Relaxed structures from a DFT study of Bi on Si's site next to interstitial C in Si (Fd-3m)

They can include metastable forms and reference structures, such as a clean host or a free molecule. Learned potentials proposed many of the starting structures, and made any amorphous part.

A periodic cell (BiCSi215, net moment 1 μB), relaxed in HSE06:
217
Lattice="16.3327 0 0 0 0 16.3327 0 -16.3327 0" pbc="T T T"
Si 8.788 -7.5 0.635
Si 0.678 -15.66 0.68
Si 6.122 -15.662 0.684
Si 11.567 -15.645 0.668
Si 3.397 -12.933 0.683
Si 8.833 -12.944 0.672
Si 14.287 -12.939 0.662
Si 0.679 -10.194 0.692
Si 6.116 -10.219 0.669
Si 11.537 -10.243 0.657
Si 3.418 -7.483 0.656
Si 14.261 -7.531 0.662
Si 0.679 -4.77 0.677
Si 6.12 -4.762 0.669
Si 11.575 -4.795 0.715
Si 3.394 -2.045 0.683
Si 8.864 -2.049 0.689
Si 14.279 -2.016 0.654
Si 10.001 -9.007 1.947
Si 4.744 -14.312 2.04
Si 10.205 -14.291 2.033
Si 15.649 -14.296 2.027
Si 2.041 -11.565 2.042
Si 7.424 -11.631 2.031
Si 12.922 -11.585 2.02
Si 4.769 -8.846 2.024
Si 12.697 -6.417 2.022
Si 2.072 -6.118 2.021
Si 7.471 -6.128 2.027
Si 4.765 -3.4 2.036
Si 15.679 -3.334 1.986
Si 7.494 -0.684 2.042
Si 12.932 -0.661 2.031
Si 15.647 -8.826 2.053
Si 10.223 -3.411 2.059
Si 2.045 -0.678 2.05
Si 11.286 -7.707 3.305
Si 3.397 -15.656 3.409
Si 8.85 -15.648 3.4
Si 14.294 -15.644 3.402
Si 6.089 -12.966 3.405
Si 0.678 -12.941 3.386
Si 11.568 -12.935 3.397
Si 8.752 -10.302 3.409
Si 3.42 -10.205 3.388
Si 14.285 -10.223 3.374
Si 0.72 -7.458 3.388
Si 6.119 -7.488 3.396
Si 3.414 -4.76 3.405
Si 8.83 -4.768 3.39
Si 0.693 -2.03 3.414
Si 6.125 -2.039 3.398
Si 11.587 -2.018 3.4
C 13.494 -5.889 3.569
Si 14.585 -4.445 3.692
Si 12.818 -8.895 4.638
Si 15.65 -11.585 4.739
Si 2.07 -8.84 4.745
Si 10.19 -6.142 4.723
Si 2.043 -14.283 4.764
Si 7.488 -14.289 4.761
Si 12.931 -14.287 4.765
Si 4.764 -11.569 4.763
Si 10.208 -11.577 4.761
Si 7.473 -8.853 4.759
Si 4.77 -6.123 4.766
Si 15.925 -5.987 4.834
Si 2.075 -3.387 4.778
Si 7.482 -3.4 4.757
Si 4.777 -0.669 4.763
Si 10.213 -0.67 4.763
Si 15.662 -0.659 4.771
Si 12.952 -3.242 4.874
Si 13.782 -6.835 5.188
Si 0.69 -15.639 6.132
Si 6.127 -15.639 6.125
Si 11.572 -15.644 6.133
Si 3.409 -12.93 6.126
Si 8.849 -12.932 6.126
Si 14.293 -12.927 6.127
Si 0.749 -10.27 6.055
Si 6.123 -10.21 6.129
Si 11.569 -10.209 6.134
Si 3.417 -7.483 6.137
Si 8.837 -7.479 6.113
Si 6.129 -4.759 6.127
Si 11.504 -4.679 6.08
Si 3.427 -2.022 6.132
Si 8.821 -2.011 6.112
Si 14.316 -1.937 6.219
Si 0.836 -4.708 6.281
Bi 15.418 -8.612 7.27
Si 12.912 -6.063 7.314
Si 4.768 -14.286 7.484
Si 10.197 -14.299 7.49
Si 15.653 -14.284 7.492
Si 2.056 -11.578 7.492
Si 7.49 -11.568 7.483
Si 12.911 -11.593 7.497
Si 4.771 -8.848 7.493
Si 10.199 -8.843 7.469
Si 7.484 -6.125 7.487
Si 4.786 -3.387 7.494
Si 10.164 -3.36 7.471
Si 15.681 -3.364 7.516
Si 2.051 -0.671 7.49
Si 7.477 -0.663 7.485
Si 12.929 -0.62 7.55
Si 2.154 -6.11 7.584
Si 3.412 -15.647 8.85
Si 0.685 -12.93 8.85
Si 6.129 -12.93 8.845
Si 3.408 -10.207 8.849
Si 8.85 -10.206 8.842
Si 11.618 -7.473 8.75
Si 8.851 -4.759 8.837
Si 14.297 -4.787 8.775
Si 11.565 -2.042 8.842
Si 8.846 -15.659 8.85
Si 14.299 -15.614 8.89
Si 11.553 -12.946 8.854
Si 14.236 -10.293 8.93
Si 6.13 -7.484 8.855
Si 0.768 -7.426 8.936
Si 3.479 -4.734 8.911
Si 0.702 -2.018 8.878
Si 6.141 -2.033 8.852
Si 2.047 -14.29 10.21
Si 7.486 -14.294 10.206
Si 12.926 -14.277 10.236
Si 4.767 -11.571 10.206
Si 10.204 -11.567 10.207
Si 15.664 -11.593 10.238
Si 2.062 -8.862 10.239
Si 7.492 -8.848 10.205
Si 12.911 -8.838 10.199
Si 10.249 -6.129 10.156
Si 15.65 -6.1 10.21
Si 2.057 -3.393 10.231
Si 7.495 -3.406 10.21
Si 12.939 -3.428 10.169
Si 4.771 -0.679 10.21
Si 10.208 -0.689 10.21
Si 15.659 -0.666 10.229
Si 4.8 -6.126 10.25
Si 8.873 -7.481 11.537
Si 11.579 -4.771 11.55
Si 6.128 -15.653 11.572
Si 11.568 -15.665 11.572
Si 0.688 -15.642 11.584
Si 3.405 -12.929 11.571
Si 8.844 -12.933 11.564
Si 14.292 -12.933 11.592
Si 0.679 -10.21 11.586
Si 6.125 -10.208 11.564
Si 11.554 -10.194 11.567
Si 3.406 -7.484 11.585
Si 14.291 -7.486 11.556
Si 6.153 -4.76 11.592
Si 0.673 -4.746 11.579
Si 14.289 -2.057 11.55
Si 3.416 -2.032 11.584
Si 8.851 -2.048 11.574
Si 4.763 -14.294 12.931
Si 10.201 -14.304 12.921
Si 15.653 -14.29 12.944
Si 2.041 -11.575 12.936
Si 7.48 -11.576 12.923
Si 12.922 -11.564 12.92
Si 4.759 -8.853 12.926
Si 10.196 -8.845 12.928
Si 15.642 -8.845 12.932
Si 2.027 -6.125 12.933
Si 7.518 -6.13 12.923
Si 12.93 -6.13 12.923
Si 4.773 -3.403 12.938
Si 10.216 -3.416 12.924
Si 15.646 -3.394 12.938
Si 2.048 -0.676 12.94
Si 7.485 -0.688 12.93
Si 12.929 -0.703 12.924
Si 3.406 -15.651 14.3
Si 8.845 -15.662 14.289
Si 14.288 -15.661 14.277
Si 0.68 -12.929 14.303
Si 6.122 -12.934 14.29
Si 11.561 -12.94 14.268
Si 3.398 -10.21 14.292
Si 8.836 -10.212 14.28
Si 14.283 -10.221 14.283
Si 0.664 -7.484 14.301
Si 6.122 -7.486 14.258
Si 11.565 -7.49 14.286
Si 3.397 -4.762 14.284
Si 8.862 -4.773 14.297
Si 14.286 -4.767 14.291
Si 11.571 -2.062 14.297
Si 0.679 -2.037 14.291
Si 6.131 -2.045 14.301
Si 7.478 -14.306 15.647
Si 12.926 -14.295 15.63
Si 4.754 -11.577 15.649
Si 10.191 -11.595 15.626
Si 7.45 -8.858 15.615
Si 12.908 -8.879 15.633
Si 2.038 -8.845 15.65
Si 4.772 -6.122 15.627
Si 2.036 -3.406 15.648
Si 10.211 -0.688 15.649
Si 15.65 -0.671 15.638
Si 2.04 -14.295 15.658
Si 15.652 -11.56 15.658
Si 10.211 -6.137 15.663
Si 15.626 -6.129 15.667
Si 7.5 -3.406 15.655
Si 12.926 -3.426 15.669
Si 4.763 -0.688 15.657

A periodic cell (BiCSi215, charge +1), relaxed in HSE06:
217
Lattice="16.3327 0 0 0 0 16.3327 0 -16.3327 0" pbc="T T T"
Si 0.67 -15.658 0.699
Si 6.141 -15.651 0.702
Si 11.557 -15.654 0.686
Si 3.409 -12.919 0.699
Si 8.873 -12.918 0.688
Si 14.278 -12.926 0.691
Si 0.676 -10.195 0.69
Si 6.142 -10.183 0.696
Si 11.567 -10.203 0.673
Si 3.405 -7.474 0.686
Si 8.849 -7.483 0.682
Si 14.286 -7.484 0.673
Si 0.669 -4.789 0.688
Si 6.127 -4.769 0.679
Si 11.566 -4.766 0.681
Si 3.401 -2.058 0.702
Si 14.266 -2.058 0.696
Si 8.852 -2.044 0.679
Si 4.771 -14.287 2.046
Si 10.209 -14.288 2.039
Si 15.641 -14.287 2.044
Si 2.038 -11.557 2.044
Si 7.505 -11.557 2.037
Si 12.916 -11.562 2.041
Si 4.772 -8.824 2.037
Si 10.209 -8.845 2.041
Si 15.645 -8.833 2.041
Si 2.039 -6.126 2.039
Si 7.488 -6.124 2.043
Si 12.928 -6.126 2.04
Si 4.768 -3.417 2.048
Si 10.208 -3.405 2.043
Si 15.64 -3.421 2.037
Si 2.037 -0.688 2.046
Si 7.5 -0.685 2.048
Si 12.907 -0.689 2.037
Si 8.865 -15.652 3.395
Si 14.261 -15.653 3.377
Si 3.399 -15.649 3.393
Si 0.672 -12.921 3.394
Si 6.141 -12.918 3.386
Si 11.547 -12.922 3.392
Si 3.404 -10.178 3.377
Si 8.853 -10.201 3.41
Si 14.279 -10.196 3.39
Si 0.673 -7.464 3.392
Si 6.129 -7.481 3.408
Si 11.568 -7.484 3.402
Si 3.402 -4.781 3.396
Si 8.847 -4.764 3.402
Si 14.284 -4.77 3.41
Si 0.669 -2.058 3.386
Si 6.133 -2.05 3.394
Si 11.564 -2.046 3.408
Si 2.035 -14.285 4.744
Si 7.512 -14.28 4.735
Si 12.893 -14.293 4.727
Si 15.638 -11.555 4.74
Si 4.779 -11.531 4.711
Si 2.044 -8.81 4.727
Si 2.03 -3.429 4.735
Si 4.767 -0.684 4.734
Si 15.614 -0.696 4.711
Si 10.207 -11.563 4.773
Si 7.489 -8.841 4.768
Si 12.926 -8.843 4.764
Si 4.761 -6.133 4.765
Si 10.207 -6.124 4.762
Si 15.647 -6.124 4.773
Si 7.487 -3.404 4.763
Si 12.924 -3.406 4.768
Si 10.216 -0.678 4.765
Si 0.619 -15.659 6.047
Si 3.409 -12.869 6.047
Si 6.155 -15.655 6.061
Si 11.571 -15.65 6.129
Si 8.845 -12.927 6.13
Si 14.233 -12.916 6.054
Si 6.123 -10.204 6.121
Si 11.57 -10.201 6.13
Si 0.666 -10.15 6.054
Si 3.4 -7.488 6.129
Si 8.85 -7.481 6.126
Si 14.284 -7.487 6.13
Si 0.678 -4.762 6.13
Si 6.13 -4.777 6.114
Si 11.564 -4.767 6.126
Si 3.405 -2.071 6.061
Si 8.86 -2.047 6.114
Si 14.287 -2.04 6.121
Si 15.569 -14.286 7.379
Si 4.833 -14.221 7.351
Si 2.036 -11.486 7.38
Si 4.739 -3.427 7.45
Si 1.972 -0.749 7.351
Si 7.51 -0.656 7.45
Si 10.211 -14.286 7.489
Si 7.479 -11.565 7.49
Si 12.933 -11.571 7.478
Si 4.761 -8.855 7.491
Si 15.654 -8.85 7.478
Si 10.208 -8.843 7.486
Si 2.036 -6.128 7.489
Si 7.485 -6.127 7.488
Si 12.926 -6.124 7.486
Si 10.21 -3.402 7.488
Si 15.648 -3.396 7.49
Si 12.938 -0.678 7.491
Si 3.085 -15.334 8.376
Si 0.717 -12.967 8.589
Si 6.18 -2.096 8.734
Si 14.299 -15.63 8.838
Si 6.111 -12.929 8.849
Si 11.577 -12.926 8.847
Si 14.35 -10.267 8.844
Si 3.38 -10.217 8.838
Si 8.848 -10.205 8.847
Si 0.677 -7.493 8.847
Si 6.124 -7.491 8.846
Si 11.587 -7.504 8.847
Si 8.85 -4.767 8.845
Si 14.288 -4.764 8.847
Si 0.68 -2.027 8.849
Si 11.574 -2.041 8.846
Si 8.853 -15.649 8.853
Si 3.4 -4.769 8.853
C 1.946 -14.193 9.096
Si 12.935 -14.29 10.208
Si 7.521 -14.247 10.205
Si 15.757 -11.674 10.169
Si 4.738 -11.581 10.207
Si 10.225 -11.553 10.204
Si 2.041 -8.852 10.208
Si 7.484 -8.85 10.21
Si 12.966 -8.883 10.193
Si 4.762 -6.132 10.207
Si 10.218 -6.135 10.205
Si 15.636 -6.142 10.204
Si 1.998 -3.437 10.205
Si 7.483 -3.4 10.215
Si 12.933 -3.401 10.21
Si 10.216 -0.679 10.207
Si 15.664 -0.655 10.207
Bi 4.572 -0.489 10.163
Si 2.074 -14.324 10.817
Si 11.574 -15.649 11.569
Si 8.874 -12.901 11.574
Si 14.323 -12.947 11.558
Si 0.698 -10.24 11.558
Si 6.115 -10.216 11.564
Si 11.59 -10.208 11.565
Si 3.4 -7.491 11.569
Si 8.851 -7.489 11.566
Si 14.291 -7.507 11.565
Si 0.652 -4.791 11.574
Si 6.119 -4.769 11.566
Si 11.572 -4.768 11.566
Si 8.853 -2.036 11.566
Si 14.299 -2.032 11.564
Si 6.246 -15.506 11.714
Si 3.257 -2.162 11.714
Si 0.591 -15.775 11.798
Si 3.526 -12.842 11.798
Si 10.216 -14.288 12.929
Si 7.491 -11.559 12.933
Si 12.954 -11.577 12.916
Si 15.66 -8.871 12.916
Si 4.765 -8.845 12.93
Si 10.22 -8.846 12.922
Si 2.038 -6.132 12.929
Si 7.492 -6.124 12.926
Si 12.93 -6.137 12.922
Si 10.207 -3.409 12.926
Si 15.643 -3.408 12.933
Si 12.929 -0.682 12.93
Si 15.603 -14.277 13.027
Si 2.028 -11.521 13.027
Si 4.776 -3.432 12.966
Si 7.515 -0.692 12.966
Si 4.832 -14.265 13.102
Si 2.015 -0.748 13.101
Si 14.252 -15.667 14.34
Si 8.868 -15.644 14.309
Si 0.676 -12.925 14.344
Si 11.581 -12.927 14.282
Si 3.417 -10.169 14.339
Si 8.856 -10.198 14.285
Si 14.294 -10.211 14.288
Si 0.678 -7.498 14.282
Si 6.13 -7.485 14.286
Si 11.569 -7.486 14.29
Si 3.394 -4.784 14.309
Si 8.849 -4.765 14.29
Si 14.282 -4.773 14.285
Si 6.123 -2.04 14.309
Si 11.568 -2.047 14.286
Si 3.415 -15.664 14.364
Si 6.187 -12.884 14.386
Si 0.634 -2.103 14.386
Si 10.217 -11.565 15.639
Si 7.495 -8.84 15.647
Si 12.93 -8.847 15.646
Si 15.648 -6.134 15.639
Si 12.923 -3.412 15.647
Si 2.04 -14.289 15.691
Si 7.521 -14.292 15.693
Si 12.908 -14.286 15.674
Si 15.639 -11.556 15.677
Si 4.773 -11.54 15.693
Si 2.036 -8.825 15.674
Si 4.769 -6.133 15.654
Si 10.209 -6.126 15.652
Si 2.042 -3.438 15.692
Si 7.491 -3.408 15.656
Si 4.779 -0.696 15.697
Si 10.216 -0.686 15.655
Si 15.624 -0.69 15.693

A periodic cell (BiCSi215, charge +1), relaxed in HSE06:
217
Lattice="16.3327 0 0 0 0 16.3327 0 -16.3327 0" pbc="T T T"
Si 0.71 -10.253 0.647
Si 3.439 -7.495 0.636
Si 8.817 -7.48 0.647
Si 6.129 -15.667 0.675
Si 0.684 -15.645 0.667
Si 11.56 -15.634 0.664
Si 3.418 -12.945 0.667
Si 8.84 -12.931 0.671
Si 14.289 -12.935 0.659
Si 6.135 -10.209 0.665
Si 11.556 -10.224 0.665
Si 14.33 -7.54 0.657
Si 0.677 -4.793 0.685
Si 6.126 -4.761 0.666
Si 8.867 -2.054 0.684
Si 3.398 -2.043 0.677
Si 14.281 -2.003 0.67
Si 11.697 -4.801 0.837
Si 4.766 -14.307 2.034
Si 10.2 -14.282 2.035
Si 15.651 -14.291 2.02
Si 2.061 -11.592 2.029
Si 7.465 -11.591 2.035
Si 12.926 -11.581 2.023
Si 10.098 -8.914 1.971
Si 15.685 -8.909 1.999
Si 4.783 -8.849 2.02
Si 2.098 -6.135 1.998
Si 7.48 -6.119 2.029
Si 4.767 -3.4 2.028
Si 15.687 -3.338 2.006
Si 2.048 -0.662 2.029
Si 7.495 -0.689 2.038
Si 12.924 -0.638 2.034
Si 10.231 -3.406 2.065
Si 13.03 -6.369 2.21
Si 0.816 -7.602 3.294
Si 11.41 -7.604 3.348
Si 3.403 -15.649 3.401
Si 8.814 -15.616 3.394
Si 14.286 -15.624 3.399
Si 0.685 -12.947 3.379
Si 6.11 -12.942 3.396
Si 11.564 -12.926 3.398
Si 3.448 -10.238 3.37
Si 8.809 -10.242 3.406
Si 14.3 -10.23 3.376
Si 6.125 -7.483 3.392
Si 3.413 -4.762 3.39
Si 8.833 -4.756 3.396
Si 0.693 -1.997 3.411
Si 6.121 -2.039 3.393
Si 11.489 -1.917 3.387
Si 14.192 -4.258 3.539
C 14.019 -6.017 3.83
Si 15.799 -6.266 4.59
Si 15.654 -11.599 4.738
Si 2.117 -8.896 4.743
Si 12.82 -8.931 4.667
Si 10.193 -6.12 4.741
Si 2.051 -3.386 4.738
Si 2.046 -14.284 4.76
Si 7.465 -14.277 4.765
Si 12.922 -14.276 4.768
Si 4.777 -11.577 4.762
Si 10.201 -11.576 4.765
Si 7.48 -8.842 4.758
Si 4.766 -6.122 4.757
Si 7.474 -3.396 4.759
Si 4.763 -0.678 4.755
Si 10.149 -0.61 4.781
Si 15.651 -0.638 4.764
Si 12.774 -3.119 4.915
Si 13.819 -6.997 5.467
Si 0.761 -10.295 6.048
Si 0.621 -4.731 6.033
Si 0.688 -15.633 6.13
Si 6.112 -15.646 6.122
Si 11.551 -15.62 6.137
Si 3.414 -12.935 6.123
Si 8.832 -12.925 6.128
Si 14.291 -12.929 6.132
Si 6.121 -10.198 6.122
Si 3.404 -7.481 6.116
Si 8.841 -7.477 6.118
Si 6.121 -4.76 6.123
Si 11.476 -4.679 6.123
Si 3.405 -2.036 6.118
Si 8.802 -2.005 6.12
Si 11.557 -10.232 6.154
Si 14.29 -1.908 6.202
Bi 15.431 -8.696 7.333
Si 2.016 -6.094 7.432
Si 12.884 -6.034 7.408
Si 4.762 -14.293 7.485
Si 10.176 -14.288 7.5
Si 15.649 -14.287 7.494
Si 2.061 -11.589 7.495
Si 7.479 -11.558 7.486
Si 12.902 -11.613 7.511
Si 4.762 -8.837 7.486
Si 10.197 -8.844 7.476
Si 7.481 -6.12 7.484
Si 4.765 -3.393 7.48
Si 15.63 -3.381 7.456
Si 10.138 -3.349 7.497
Si 2.042 -0.678 7.479
Si 7.456 -0.666 7.493
Si 12.901 -0.605 7.548
Si 3.403 -15.655 8.845
Si 6.123 -12.929 8.842
Si 3.407 -10.204 8.843
Si 8.843 -10.202 8.849
Si 6.125 -7.481 8.847
Si 11.594 -7.481 8.788
Si 3.391 -4.751 8.819
Si 14.293 -4.761 8.81
Si 0.68 -2.044 8.83
Si 8.83 -15.66 8.854
Si 14.289 -15.615 8.888
Si 11.538 -12.952 8.87
Si 0.683 -12.936 8.852
Si 0.76 -7.408 8.918
Si 8.832 -4.758 8.854
Si 6.119 -2.041 8.852
Si 11.553 -2.033 8.852
Si 14.207 -10.339 8.977
Si 2.043 -14.3 10.208
Si 7.479 -14.289 10.209
Si 12.918 -14.282 10.245
Si 4.765 -11.569 10.203
Si 10.199 -11.559 10.217
Si 2.063 -8.849 10.222
Si 7.487 -8.84 10.208
Si 12.906 -8.842 10.22
Si 4.755 -6.119 10.196
Si 10.232 -6.124 10.178
Si 15.648 -6.097 10.215
Si 2.036 -3.402 10.199
Si 7.476 -3.402 10.22
Si 12.927 -3.409 10.19
Si 4.76 -0.681 10.21
Si 10.196 -0.683 10.22
Si 15.649 -0.688 10.202
Si 15.666 -11.616 10.259
Si 0.681 -15.666 11.564
Si 6.123 -15.653 11.568
Si 11.562 -15.667 11.585
Si 3.405 -12.933 11.562
Si 8.842 -12.932 11.568
Si 14.289 -12.948 11.609
Si 0.682 -10.203 11.573
Si 6.128 -10.209 11.561
Si 11.548 -10.191 11.585
Si 3.413 -7.483 11.572
Si 8.866 -7.478 11.552
Si 14.291 -7.482 11.562
Si 6.123 -4.766 11.578
Si 11.575 -4.767 11.561
Si 0.674 -4.746 11.577
Si 3.401 -2.046 11.564
Si 8.844 -2.049 11.582
Si 14.287 -2.05 11.56
Si 4.763 -14.293 12.926
Si 10.201 -14.296 12.928
Si 15.653 -14.319 12.937
Si 2.047 -11.572 12.921
Si 7.483 -11.571 12.926
Si 12.925 -11.559 12.929
Si 4.771 -8.847 12.919
Si 10.198 -8.832 12.946
Si 15.649 -8.844 12.927
Si 2.039 -6.123 12.922
Si 7.521 -6.118 12.931
Si 12.933 -6.124 12.93
Si 4.758 -3.404 12.932
Si 10.217 -3.411 12.936
Si 15.646 -3.395 12.938
Si 2.042 -0.688 12.928
Si 7.482 -0.682 12.931
Si 12.927 -0.704 12.938
Si 3.407 -15.66 14.283
Si 8.845 -15.659 14.291
Si 14.285 -15.665 14.289
Si 0.687 -12.945 14.273
Si 6.127 -12.935 14.286
Si 11.562 -12.929 14.276
Si 3.413 -10.214 14.278
Si 8.84 -10.207 14.285
Si 14.294 -10.212 14.286
Si 0.686 -7.49 14.284
Si 6.136 -7.484 14.259
Si 11.576 -7.478 14.304
Si 3.393 -4.764 14.29
Si 8.893 -4.773 14.328
Si 14.291 -4.764 14.297
Si 11.576 -2.068 14.314
Si 0.676 -2.041 14.293
Si 6.129 -2.049 14.291
Si 2.05 -14.294 15.639
Si 7.484 -14.299 15.648
Si 12.925 -14.288 15.632
Si 4.77 -11.572 15.644
Si 10.2 -11.578 15.636
Si 15.658 -11.588 15.627
Si 2.052 -8.856 15.635
Si 12.926 -8.863 15.644
Si 7.473 -8.843 15.624
Si 4.784 -6.122 15.62
Si 15.651 -6.135 15.644
Si 4.764 -0.688 15.647
Si 10.211 -0.686 15.65
Si 15.658 -0.669 15.645
Si 10.279 -6.116 15.729
Si 2.029 -3.405 15.659
Si 7.501 -3.404 15.651
Si 12.941 -3.427 15.694

A periodic cell (BiCSi215, net moment 1 μB), relaxed in HSE06:
217
Lattice="16.3327 0 0 0 0 16.3327 0 -16.3327 0" pbc="T T T"
Si 0.671 -15.656 0.695
Si 6.139 -15.652 0.698
Si 11.552 -15.654 0.686
Si 3.406 -12.92 0.695
Si 8.875 -12.921 0.692
Si 14.279 -12.925 0.688
Si 0.675 -10.196 0.688
Si 6.139 -10.185 0.696
Si 11.567 -10.204 0.673
Si 3.404 -7.469 0.686
Si 8.849 -7.484 0.68
Si 14.287 -7.484 0.673
Si 0.671 -4.792 0.692
Si 6.126 -4.767 0.677
Si 11.567 -4.766 0.68
Si 3.403 -2.056 0.698
Si 14.268 -2.056 0.696
Si 8.85 -2.043 0.677
Si 4.77 -14.287 2.044
Si 10.209 -14.29 2.043
Si 15.641 -14.287 2.042
Si 2.038 -11.558 2.042
Si 7.503 -11.559 2.038
Si 12.917 -11.563 2.041
Si 4.772 -8.823 2.034
Si 10.209 -8.846 2.04
Si 15.645 -8.834 2.041
Si 2.04 -6.126 2.043
Si 7.487 -6.124 2.041
Si 12.929 -6.126 2.04
Si 4.769 -3.415 2.047
Si 10.207 -3.404 2.041
Si 15.642 -3.42 2.038
Si 2.038 -0.687 2.044
Si 7.498 -0.686 2.047
Si 12.906 -0.689 2.034
Si 8.863 -15.653 3.397
Si 14.26 -15.653 3.375
Si 3.4 -15.649 3.394
Si 0.672 -12.922 3.394
Si 6.14 -12.921 3.387
Si 11.548 -12.924 3.393
Si 3.403 -10.177 3.375
Si 8.852 -10.203 3.41
Si 14.28 -10.197 3.391
Si 0.674 -7.465 3.393
Si 6.129 -7.483 3.405
Si 11.568 -7.485 3.402
Si 3.404 -4.78 3.397
Si 8.847 -4.764 3.402
Si 14.286 -4.769 3.41
Si 0.671 -2.057 3.387
Si 6.134 -2.051 3.396
Si 11.566 -2.046 3.405
Si 2.036 -14.285 4.746
Si 7.509 -14.285 4.739
Si 12.893 -14.293 4.728
Si 15.638 -11.555 4.741
Si 4.777 -11.531 4.71
Si 2.043 -8.811 4.728
Si 2.036 -3.426 4.739
Si 4.768 -0.685 4.737
Si 15.614 -0.694 4.71
Si 10.206 -11.566 4.773
Si 7.489 -8.843 4.768
Si 12.927 -8.844 4.765
Si 4.763 -6.136 4.763
Si 10.207 -6.124 4.762
Si 15.649 -6.123 4.773
Si 7.488 -3.405 4.766
Si 12.926 -3.406 4.768
Si 10.219 -0.68 4.763
Si 0.615 -15.658 6.049
Si 3.408 -12.865 6.048
Si 6.155 -15.661 6.069
Si 11.572 -15.651 6.13
Si 8.843 -12.929 6.132
Si 14.234 -12.918 6.055
Si 0.668 -10.151 6.055
Si 6.122 -10.205 6.122
Si 11.569 -10.204 6.131
Si 3.401 -7.489 6.13
Si 8.85 -7.483 6.127
Si 14.287 -7.486 6.131
Si 0.68 -4.76 6.132
Si 6.128 -4.78 6.114
Si 11.566 -4.767 6.127
Si 3.411 -2.073 6.068
Si 8.863 -2.045 6.114
Si 14.288 -2.039 6.122
Si 4.828 -14.224 7.348
Si 1.974 -0.745 7.348
Si 15.575 -14.277 7.383
Si 2.028 -11.492 7.383
Si 10.209 -14.289 7.49
Si 7.474 -11.569 7.492
Si 12.934 -11.571 7.478
Si 4.758 -8.859 7.495
Si 15.654 -8.851 7.478
Si 10.208 -8.845 7.487
Si 2.039 -6.126 7.49
Si 7.487 -6.128 7.489
Si 12.928 -6.125 7.487
Si 4.754 -3.427 7.454
Si 10.211 -3.403 7.489
Si 15.652 -3.391 7.492
Si 7.51 -0.671 7.454
Si 12.942 -0.675 7.495
Si 3.052 -15.303 8.359
Si 0.711 -12.961 8.61
Si 6.193 -2.11 8.748
Si 14.308 -15.629 8.839
Si 11.576 -12.928 8.847
Si 14.35 -10.267 8.846
Si 3.379 -10.225 8.839
Si 8.845 -10.207 8.847
Si 0.679 -7.493 8.847
Si 6.124 -7.492 8.847
Si 11.592 -7.509 8.848
Si 8.861 -4.778 8.848
Si 14.29 -4.762 8.847
Si 11.576 -2.041 8.847
Si 8.848 -15.653 8.851
Si 6.103 -12.932 8.852
Si 3.403 -4.765 8.851
Si 0.682 -2.019 8.851
C 1.927 -14.179 9.108
Bi 4.538 -0.455 10.14
Si 7.514 -14.253 10.205
Si 12.939 -14.29 10.207
Si 15.754 -11.671 10.167
Si 4.727 -11.591 10.219
Si 10.224 -11.555 10.204
Si 2.04 -8.856 10.207
Si 7.481 -8.854 10.213
Si 12.968 -8.885 10.192
Si 4.762 -6.131 10.207
Si 10.226 -6.143 10.205
Si 15.638 -6.141 10.204
Si 2.004 -3.431 10.205
Si 7.496 -3.413 10.206
Si 12.937 -3.398 10.213
Si 10.214 -0.679 10.207
Si 15.675 -0.644 10.219
Si 2.257 -14.506 10.812
Si 11.576 -15.65 11.568
Si 8.869 -12.904 11.572
Si 14.324 -12.945 11.559
Si 0.696 -10.241 11.559
Si 6.11 -10.222 11.564
Si 11.589 -10.209 11.565
Si 3.4 -7.492 11.568
Si 8.851 -7.49 11.566
Si 14.291 -7.506 11.565
Si 0.655 -4.786 11.572
Si 6.122 -4.766 11.563
Si 11.573 -4.767 11.566
Si 8.849 -2.039 11.563
Si 14.305 -2.027 11.564
Si 6.221 -15.502 11.709
Si 3.253 -2.138 11.709
Si 0.606 -15.753 11.794
Si 3.503 -12.855 11.794
Si 10.214 -14.289 12.927
Si 7.488 -11.563 12.936
Si 12.953 -11.578 12.915
Si 15.661 -8.87 12.915
Si 4.763 -8.849 12.932
Si 10.219 -8.847 12.923
Si 2.039 -6.131 12.927
Si 7.49 -6.124 12.925
Si 12.93 -6.136 12.923
Si 10.207 -3.407 12.925
Si 15.646 -3.405 12.936
Si 12.932 -0.68 12.932
Si 15.604 -14.285 13.015
Si 2.036 -11.521 13.015
Si 4.77 -3.421 12.953
Si 7.504 -0.687 12.953
Si 4.829 -14.24 13.098
Si 1.991 -0.746 13.098
Si 3.41 -15.659 14.345
Si 14.254 -15.66 14.34
Si 8.862 -15.646 14.302
Si 0.676 -12.925 14.33
Si 11.581 -12.929 14.282
Si 3.41 -10.171 14.34
Si 8.855 -10.201 14.284
Si 14.295 -10.212 14.288
Si 0.679 -7.498 14.282
Si 6.129 -7.487 14.284
Si 11.569 -7.486 14.289
Si 3.397 -4.779 14.302
Si 8.848 -4.765 14.289
Si 14.284 -4.772 14.284
Si 6.12 -2.037 14.303
Si 11.57 -2.046 14.284
Si 6.191 -12.889 14.395
Si 0.639 -2.108 14.395
Si 10.217 -11.566 15.639
Si 7.494 -8.842 15.646
Si 12.931 -8.848 15.645
Si 15.649 -6.134 15.639
Si 12.925 -3.411 15.646
Si 2.039 -14.289 15.682
Si 7.526 -14.293 15.696
Si 12.906 -14.289 15.677
Si 15.643 -11.56 15.671
Si 4.772 -11.54 15.692
Si 2.039 -8.823 15.677
Si 4.768 -6.13 15.65
Si 10.209 -6.126 15.651
Si 2.043 -3.443 15.697
Si 7.488 -3.405 15.652
Si 4.772 -0.689 15.686
Si 10.213 -0.685 15.65
Si 15.623 -0.689 15.692
